initially clean Ir(111) after adsorption of 15.7 H atoms per nm² (0.76 nm² cell) was studied in r2SCAN+rVV10 (remark: from a provisional projection), where its average back-bond ICOHP to Ir before surface modification (bonds that stay intact, surface Ir that receives 1 added H) equals -1.53 eV and its ⟨ICOHP⟩ of intact Ir–Ir backbonds, after modification, surface Ir with 1 added H equals -1.44 eV.